Calculated properties

We ran r2SCAN on Ag6SnF12 (space group R-3) and found that its rms displacement at 298 K (Ag, c) is 0.134 Å, its rms displacement at 298 K (Ag, perpendicular to c) is 0.145 Å, its rms displacement at 298 K (Sn, c) is 0.108 Å, its rms displacement at 298 K (Sn, perpendicular to c) is 0.115 Å, its rms displacement at 298 K (F, c) is 0.180 Å and its rms displacement at 298 K (F, perpendicular to c) is 0.179 Å.

When rhombohedral Ca₂YBiO₆ (space group R3) is calculated with r2SCAN, the volume is 14.3 Å³ per atom.